Calculated properties

r2SCAN+rVV10 run on a-Si₃N₄ slab terminated by NH₂ (4.3 nm⁻²) and NH (4.3 nm⁻²), reaction N-H* + Ru(EtCp)(dmpd) → N-Ru(dmpd)* + EtCpH (Ru(EtCp)(dmpd) = (2,4-dimethylpentadienyl)(ethylcyclopentadienyl)ruthenium) at a full inhibitor layer of acetic acid (bound by AcOH + NH2* → C2H3O2* + NH3; 4.3 per nm²), less one molecule per cell,, 1.16 nm² cell (remark: not checked against measurements; its edge-sharing tetrahedra may be unusually reactive; one patch of a glass that a learned potential made; the slab has a lower form) finished: overall reaction energy, separated reactants to separated products = 1.74 eV
optB88-vdW//r2SCAN+rVV10 run on clean Ru(0001) surface, reaction [C3H7O]* + Hf(NMe2)4 → NMe2* + [C3H7O]Hf(NMe2)3 (Hf(NMe2)4 = tetrakis(dimethylamido)hafnium) at a full inhibitor layer of isopropanol (bound by iPrOH → C3H7O* + ½ H2; 3.8 per nm²), less one molecule per cell,, 1.57 nm² cell (remark: not checked against measurements) finished: E(adsorbed products) − E(separated reactants) = -0.49 eV, overall reaction energy, separated reactants to separated products = 0.04 eV
RPBE//rev-vdW-DF2 run on dissociation of adsorbed CH₂CCHC into adsorbed CH₂CCC and H on the Ni/Si-terminated NiSi(111) surface (remark: not checked against measurements) finished: reaction energy with each species adsorbed separately = -0.08 eV
RPBE//rev-vdW-DF2 run on reaction Al(N(CH3)2)3* → Al(N(CH3)2)2* + N(CH3)2* on Al-terminated RuAl(100) (remark: this method puts whole depositions too far uphill) finished: reaction energy with each species adsorbed separately = 0.12 eV
ωB97M-V//r2SCAN+rVV10 run on chlorinated monoclinic HfO2(-111), with 9.2 Cl per nm², ligand transfer Cl* + BBr3 → Br* + BClBr2, which hands Br to a top Hf atom (originally bonded to 4 O and 3 Cl), 1.31 nm² cell (remark: not checked against measurements; a far lower form of the product probably exists; includes the strain of a crowded layer) finished: overall reaction energy, separated reactants to separated products = -0.07 eV, reaction energy with products still adsorbed, relative to the separated reactants = -0.43 eV, product desorption energy = 0.36 eV
r2SCAN+rVV10 run on otherwise bare Si(001)-2×1 surface with rebonded SB-type steps, reaction H* + H* → H2(g) (recombinative desorption) at two neighbouring rebonded atoms at a step's foot (Ge-H and Ge-H), 4.73 nm² cell (remark: not checked against measurements; a structure isn't fully relaxed; the steps were kept buckled, though a level form with spins is lower in some methods) finished: reaction energy to the separated products = 1.46 eV, ΔEr to the adsorbed product state, prior to desorption = 1.38 eV, desorption energy of the gaseous product = 0.07 eV
rev-vdW-DF2 run on chain-C6(ad) → CCCC(ad) + C2(ad) on the Al–Sc termination of Al₃Sc(111), chain-C6: a chain of bare carbon atoms (remark: not checked against measurements; the surface itself rearranges) finished: reaction energy with each species adsorbed separately = 0.00 eV
r2SCAN+rVV10//rev-vdW-DF2 run on CHCC* decomposition to CH* + C2* on an Ni-terminated δ-Ni₂Si(100) slab with axes labelled so that b < a < c (remark: not checked against measurements) finished: reaction energy with each species adsorbed separately = 0.44 eV
RPBE//rev-vdW-DF2 run on loss of the N(CH₃)₂ ligand from Al(N(CH₃)₂)(C₂H₅)* to form Al(C₂H₅)* and N(CH₃)₂* on the Al-terminated (110) surface of Al₃Ti (remark: this method puts whole depositions too far uphill) finished: reaction energy with each species adsorbed separately = 0.11 eV
RPBE//r2SCAN+rVV10 run on (2×1) Si(100) with Cl on every dimer atom, one each, etch step (*Ge)(*Si)(*SiCl)SiCl → the surface without it + SiCl2(g) (SiCl2 leaving, with its neighbour's Cl; Ge in place of one of the site's Si neighbours), 1.18 nm² cell (remark: not checked against measurements; for the first to leave a perfect terrace) finished: reaction energy with the products still adsorbed = 4.21 eV
optB88-vdW//rev-vdW-DF2 run on dissociation of adsorbed NHN into adsorbed N₂ and H on Mo(321) (remark: not checked against measurements) finished: reaction energy with each species adsorbed separately = -0.93 eV
r2SCAN+rVV10//rev-vdW-DF2 run on the reaction CCHCH2CCCH2CHC* + O* → CCHCH2CCCHCHC* + OH* on Ir(211) (remark: not checked against measurements) finished: reaction energy with each species adsorbed separately = -0.53 eV
r2SCAN+rVV10 run on hydrogenated amorphous silicon carbonitride (SiCN:H) with 39% H (modelled as Si36N22C28H54), reaction Si-CH3 + CH3OH → Si-OCH3 + CH4 of one molecule with one Si-CH3 bond, lowest found in a search over such bonds (remark: this method missed its lab check on reaction energies; the glass is a bond-switching model) finished: net reaction energy (zero at infinitely separated molecule and glass, byproduct evolved as free gas, exothermic negative) = -1.56 eV
rev-vdW-DF2 run on cyclo[CCHCHCHCHCH](ads) + O(ads) → cyclo[CCCHCHCHCH](ads) + OH(ads) on Rh(211) (remark: not checked against measurements) finished: reaction energy with each species adsorbed separately = 0.02 eV
rev-vdW-DF2//r2SCAN+rVV10 run on a-Ta₂O₅ with a surface OH coverage of 4.7 per nm², reaction C5H7O2* + H2O → Hacac + OH* at a full inhibitor layer of acetylacetone (enol) (bound by Hacac + OH* → C5H7O2* + H2O; 3.1 per nm²), 1.27 nm² cell (remark: r2SCAN+rVV10 missed its lab check on layers' densities and losses; one patch of a glass that a learned potential made; the slab has a lower form) finished: E(adsorbed products) − E(separated reactants) = -0.37 eV, overall reaction energy, separated reactants to separated products = 0.84 eV, reaction energy from the separated reactants to the separated products, with the surface annealed = 0.71 eV, desorption energy of the gaseous by-product = 1.21 eV
optB88-vdW//r2SCAN+rVV10 run on clean (100)-oriented TiN surface, reaction [C5H4N]* + MoCl5 → Cl* + [C5H4N]MoCl4* at a full inhibitor layer of pyridine (bound by pyridine → C5H4N* + ½ H2; 4.5 per nm²), less one molecule per cell,, 1.78 nm² cell (remark: not checked against measurements; in the adsorbed product the ligand only bridges to the surface; other bonds change too) finished: E(adsorbed products) − E(separated reactants) = -1.76 eV
optB88-vdW//rev-vdW-DF2 run on *CHNH → *HCN + *H on Mo₅Si₃(110) (Si-terminated) (remark: not checked against measurements) finished: reaction energy with each species adsorbed separately = 0.16 eV
HSE06-D3(BJ)//r2SCAN+rVV10 run on amorphous WO₃, OH coverage 4.1 nm⁻² (native WOx model), reaction [C4H9O3P]H* + MoCl5 → [C4H9O3P]MoCl4* + HCl at a full inhibitor layer of butylphosphonic acid (bound by BuPO3H2 + OH* → PC4H10O3* + H2O; 1.4 per nm²), 1.46 nm² cell (remark: not checked against measurements; a chelated product may be lower; one patch of a glass that a learned potential made) finished: overall reaction energy, separated reactants to separated products = 0.07 eV
HSE06-D3(BJ)//r2SCAN+rVV10 run on Cu₂O(100) with 5.6×10¹⁴ cm⁻² bridging OH (copper native oxide model), reaction O-H* + RuO4 → O* and (RuO4·H)*, 1.43 nm² cell (remark: not checked against measurements; its electronic state is in doubt) finished: E(adsorbed products) − E(separated reactants) = -0.93 eV
HSE06-D3(BJ)//r2SCAN+rVV10 with a CCSD(T) cluster correction run on α-quartz SiO₂(0001) surface with 9.7 geminal OH groups per nm², etch step (*O)SiCl3 + HCl(g) + H2O(g) → *OH + H2O(g) + SiCl4(g) (HCl breaking the last Si-O back bond, with H2O as the proton's relay; once the site has reacted with 1 HCl), 1.44 nm² cell (remark: not checked against measurements) finished: overall reaction energy (isolated reactants to isolated products) = 0.17 eV, relative energy of the adsorbed product state (separated reactants = 0) = -0.39 eV, energy cost of releasing both volatile products from the surface into the gas phase = 0.57 eV
rev-vdW-DF2 run on *CNH → *CN + *H on Al₃Ta(110) (Al-terminated) (remark: not checked against measurements) finished: reaction energy with each species adsorbed separately = 0.03 eV
ωB97M-V//r2SCAN+rVV10 run on hydroxylated monoclinic ZrO2(-111), with 4.5 bridging OH per nm², reaction Ru(tmm)(CO)3 → Ru(tmm)(CO)2* + CO (Ru(tmm)(CO)3 = tricarbonyl(trimethylenemethane)ruthenium) at a full inhibitor layer of butanethiol (bound by BuSH + OH* → C4H9S* + H2O; 3.0 per nm²), less one molecule per cell,, 1.33 nm² cell (remark: not checked against measurements; other bonds change too) finished: E(adsorbed products) − E(separated reactants) = -0.15 eV, overall reaction energy, separated reactants to separated products = 0.15 eV
rev-vdW-DF2 run on dissociation of adsorbed W(CH₃) into adsorbed W(CH₂) and H on W(110) (remark: this method puts whole depositions too far uphill) finished: reaction energy with each species adsorbed separately = -0.41 eV
optB88-vdW//rev-vdW-DF2 run on dissociation of adsorbed CHOH into adsorbed HCO and H on the Al/Ir-terminated IrAl(110) surface (remark: not checked against measurements) finished: reaction energy with each species adsorbed separately = -0.68 eV